Calculated properties

Q: What does vdW-DF give for C49 HfSi$_2$(001) surface (3.6 Å film) (remark: doubtful)?
A: The mean density of states in a window of roughly ±0.2 eV centred on E$_F$ is 0.633 states/eV per atom.

Task: estimate the r2SCAN result for cubic Te(001) surface in Pm$\bar{3}$m (16.0 Å film).
Answer: mean density of states in a window of roughly ±0.2 eV centred on E$_F$ 0.591 states/eV per atom